Sc3Zn2In in P4/mmm / PET-OMat-S (machine-learned potential) / frequency of the lowest Γ-point optical mode (negative values denote imaginary frequencies) 85.48 cm-1
MgLaIrGe₂ in I4̄m2 / SevenNet-0 (machine-learned potential) / frequency of the lowest Γ-point optical mode (negative values denote imaginary frequencies) 46.42 cm-1
V₂Pd₃ in I4/mmm / MACE-MPA-0 (machine-learned potential) / frequency of the lowest Γ-point optical mode (negative values denote imaginary frequencies) 78.06 cm-1
YRuO₄ in P2₁/c / PBEsol / frequency of the lowest Γ-point optical mode (negative values denote imaginary frequencies) 58.50 cm-1
MgSc₃In in Cmcm / PET-MAD-S 1.6 (machine-learned potential) / frequency of the lowest Γ-point optical mode (negative values denote imaginary frequencies) 84.48 cm-1
RaCd₂P₂ in I4/mmm / PBEsol / frequency of the lowest Γ-point optical mode (negative values denote imaginary frequencies) 47.95 cm-1
RhCu5 in C2/m / PBEsol / frequency of the lowest Γ-point optical mode (negative values denote imaginary frequencies) 132.0 cm-1
MgTiCuIn in P4mm / PBEsol / frequency of the lowest Γ-point optical mode (negative values denote imaginary frequencies) 95.62 cm-1
BaCa₆ in R3̄ / PET-MAD-S 1.6 (machine-learned potential) / frequency of the lowest Γ-point optical mode (negative values denote imaginary frequencies) 42.60 cm-1
Ga2AlAsTe3 in Cm / PBEsol / frequency of the lowest Γ-point optical mode (negative values denote imaginary frequencies) 29.25 cm-1
Cu2SiTe3 in Fdd2 / PBEsol / frequency of the lowest Γ-point optical mode (negative values denote imaginary frequencies) 34.99 cm-1
CoAg in P3̄m1 / MACE-MPA-0 (machine-learned potential) / frequency of the lowest Γ-point optical mode (negative values denote imaginary frequencies) 43.78 cm-1
Sc₃CoCu₂ in P4/mmm / PET-OMat-S (machine-learned potential) / frequency of the lowest Γ-point optical mode (negative values denote imaginary frequencies) 91.63 cm-1
La₃Pd in Pnma / PBEsol / frequency of the lowest Γ-point optical mode (negative values denote imaginary frequencies) 35.98 cm-1
Ti₃TaGa₂C₂ in P3m1 / PBEsol / frequency of the lowest Γ-point optical mode (negative values denote imaginary frequencies) 81.21 cm-1
Cs₃GaF₆ in R3̄ / PBEsol / frequency of the lowest Γ-point optical mode (negative values denote imaginary frequencies) 37.46 cm-1